Computed values

ZrRuSn (P-62m) by r2SCAN meta-GGA -> imaginary dielectric function ε2 (interband only) at 0.5 eV 15, imaginary dielectric function ε2 (interband only) at 0.75 eV 14, imaginary dielectric function ε2 (interband only) at 1 eV 19, imaginary dielectric function ε2 (interband only) at 1.25 eV 17, imaginary dielectric function ε2 (interband only) at 1.5 eV 16, imaginary dielectric function ε2 (interband only) at 2 eV 24
RaNbO3 (Pm-3m) by r2SCAN meta-GGA -> imaginary dielectric function ε2 (interband only) at 0.5 eV 1.2, imaginary dielectric function ε2 (interband only) at 0.75 eV 0.32, imaginary dielectric function ε2 (interband only) at 1 eV 0.13, imaginary dielectric function ε2 (interband only) at 1.25 eV 0.06, imaginary dielectric function ε2 (interband only) at 1.5 eV 0.02, imaginary dielectric function ε2 (interband only) at 2 eV 0.00